Computed values

Compound, System, Theory, Remark, Energy relative to the wurtzite phase [meV per formula unit]
rock salt GaN with Sc on 41.7% of the cation sites, "stress-free, one quasi-random Ga28Sc20N48 cell", DFT-LDA, the same calculation in r2SCAN+rVV10 missed its lab check, 160.5
layered hexagonal AlN constrained to remain unbuckled with Sc/(total cations) = 16.7% and the dopants filling entire cation rows along the c direction, "variable-cell relaxation to zero stress, Al40Sc8N48 supercell", HSE06 on r2SCAN+rVV10 geometries, not checked against measurements, 161.9
NaCl-type AlN with 6.25% Zn and 2.08% Mo substitution on the cation sublattice, "zero stress, one Al44Zn3MoN48 special quasirandom structure (SQS)", r2SCAN+rVV10, this method missed its lab check, 312.6
layered hexagonal GaN constrained to remain unbuckled with Sc/(total cations) = 33.3% and the dopants filling entire cation rows along the c direction, "variable-cell relaxation to zero stress, Ga32Sc16N48 supercell", DFT (PBEsol), not checked against measurements, 192.1
"Sc-substituted GaN in the layered hexagonal phase, kept flat, with Sc at 58.3% cation-site occupancy", "zero stress, one Sc28Ga20N48 special quasirandom structure (SQS)", r2SCAN meta-GGA, not checked against measurements, 40.6
zinc-blende-type GaN alloyed with Gd at a cation fraction of 16.7%, "zero stress, one Ga40Gd8N48 special quasirandom structure (SQS)", r2SCAN+rVV10, not checked against measurements, 45.0
layered hexagonal (held flat) GaN with In on 16.7% of the cation sites, "stress-free, one quasi-random Ga40In8N48 cell", DFT-LDA, not checked against measurements, 457.4
B1-phase AlN with Dy occupying 8.33% of cation sites, "zero stress, one Al44Dy4N48 special quasirandom structure (SQS)", DFT-LDA, the same calculation in r2SCAN+rVV10 missed its lab check, 243.4
zinc-blende-type Zn0.67Mg0.33O alloyed with Be at a cation fraction of 8.33%, "zero stress, one Zn28Mg16Be4O48 special quasirandom structure (SQS)", r2SCAN+rVV10, not checked against measurements, 21.7
"Zr-doped layered hexagonal Al0.75Sc0.25N with charge-compensating cation vacancies (Zr on 12.5%, vacancies on 4.17% of cation sites), layers held flat", "zero stress, one Al28Sc12Zr6N48 special quasirandom structure (SQS)", DFT (PBEsol), not checked against measurements, 39.6
zinc-blende-type AlN alloyed with Cr at a cation fraction of 8.33%, "zero stress, one Al44Cr4N48 special quasirandom structure (SQS)", r2SCAN+rVV10, not checked against measurements, 34.1
zinc-blende-type Al0.83Sc0.17N alloyed with Lu at a cation fraction of 4.17%, "zero stress, one Al38Sc8Lu2N48 special quasirandom structure (SQS)", DFT (PBEsol), not checked against measurements, 77.0
"Gd-substituted GaN in the layered hexagonal phase, kept flat, with Gd at 50% cation-site occupancy", "zero stress, one Ga24Gd24N48 special quasirandom structure (SQS)", r2SCAN meta-GGA, not checked against measurements, 175.5
cubic (B1) Al0.67Sc0.33N with 2.08% cation-site Ti and 2.08% anion-site C substitution, "zero stress, one Al31Sc16TiCN47 special quasirandom structure (SQS)", DFT-LDA, the same calculation in r2SCAN+rVV10 missed its lab check, -4.7
NaCl-type Al0.75Sc0.25N with 2.08% Zn and 2.08% Si substitution on the cation sublattice, "zero stress, one Al34Sc12SiZnN48 special quasirandom structure (SQS)", DFT-LDA, the same calculation in r2SCAN+rVV10 missed its lab check, 74.7
NaCl-type AlN with 16.7% Zn and 16.7% Ti substitution on the cation sublattice, "zero stress, one Al32Zn8Ti8N48 special quasirandom structure (SQS)", r2SCAN+rVV10, this method missed its lab check, 244.1
layered hexagonal (held flat) AlN with Gd on 33.3% of the cation sites, "stress-free, one quasi-random Al32Gd16N48 cell", HSE06 on r2SCAN+rVV10 geometries, not checked against measurements, 243.1
B1-phase ZnO with Mg occupying 25% of cation sites, "zero stress, one Zn36Mg12O48 special quasirandom structure (SQS)", HSE06 on r2SCAN+rVV10 geometries, the same calculation in r2SCAN+rVV10 missed its lab check, 153.9
"layered hexagonal Al0.67Sc0.33N co-doped with 2.08 cat% Mg and 2.08 cat% Ti, held flat", "zero stress, one Al30Sc16TiMgN48 special quasirandom structure (SQS)", DFT (PBEsol), not checked against measurements, 25.6
zb-Al0.75Sc0.25N with 6.25% of the cations replaced by Ca and 2.08% of the N sites left vacant for charge compensation, "zero stress, one Al33Sc12Ca3N47 special quasirandom structure (SQS)", HSE06 on r2SCAN+rVV10 geometries, not checked against measurements, 137.1
zinc-blende-type Al0.75Sc0.25N alloyed with B at a cation fraction of 2.08%, "zero stress, one Al35Sc12BN48 special quasirandom structure (SQS)", r2SCAN meta-GGA, not checked against measurements, 95.9
zinc blende GaN with Zn on 25% of the cation sites and Ti on 25% of the cation sites, "stress-free, one quasi-random Ga24Zn12Ti12N48 cell", HSE06 on r2SCAN+rVV10 geometries, not checked against measurements, 29.4
B1-phase AlN with Y occupying 8.33% of cation sites, "zero stress, one Al44Y4N48 special quasirandom structure (SQS)", r2SCAN meta-GGA, the same calculation in r2SCAN+rVV10 missed its lab check, 409.0
zinc blende Zn0.67Mg0.33O with uncompensated vacancies on 6.25% of the O sites, "zero stress, one Zn32Mg16O45 special quasirandom structure (SQS)", r2SCAN meta-GGA, not checked against measurements, 28.5
"layered hexagonal GaN co-doped with 16.7 cat% Ca and 16.7 cat% Ti, held flat", "zero stress, one Ga32Ca8Ti8N48 special quasirandom structure (SQS)", r2SCAN+rVV10, not checked against measurements, 270.2
cubic (B1) AlN with 2.08% cation-site Mg and 2.08% anion-site O substitution, "zero stress, one Al47MgN47O special quasirandom structure (SQS)", r2SCAN+rVV10, this method missed its lab check, 288.7
nonpolar layered hexagonal Al0.67Sc0.33N with its layers held flat and calcium substituting for 8.33% of the cations and oxygen for 8.33% of the anions, "zero stress, one Al28Sc16Ca4N44O4 special quasirandom structure (SQS)", r2SCAN+rVV10, not checked against measurements, 96.6
cubic (B1) AlN with 4.17% cation-site Be and 4.17% anion-site O substitution, "zero stress, one Al46Be2N46O2 special quasirandom structure (SQS)", HSE06 on r2SCAN+rVV10 geometries, the same calculation in r2SCAN+rVV10 missed its lab check, 300.7
zinc-blende-type AlN alloyed with La at a cation fraction of 16.7%, "zero stress, one Al40La8N48 special quasirandom structure (SQS)", DFT (PBEsol), not checked against measurements, 55.1
"layered hexagonal AlN co-doped with 12.5 cat% Mg and 12.5 cat% Si, held flat", "zero stress, one Al36Mg6Si6N48 special quasirandom structure (SQS)", r2SCAN+rVV10, not checked against measurements, 221.0
NaCl-type GaN with 33.3% Zn and 16.7% Ta substitution on the cation sublattice, "zero stress, one Ga24Zn16Ta8N48 special quasirandom structure (SQS)", DFT (PBEsol), the same calculation in r2SCAN+rVV10 missed its lab check, 447.0
zinc-blende-type ZnO alloyed with Be at a cation fraction of 50%, "zero stress, one Zn24Be24O48 special quasirandom structure (SQS)", HSE06 on r2SCAN+rVV10 geometries, not checked against measurements, -9.9